First-principles data

crystal & space group & system & method & nearest-neighbor Sn-As distance (charge state +1) [Å] & magnitude of the Sn displacement from its lattice site for defect charge +1 [Å] \\
\hline
Al2SbAs & P-4m2 & Sn on Al's site, an ordered alloy & DFT-HSE06 & 2.63 & 0.03 \\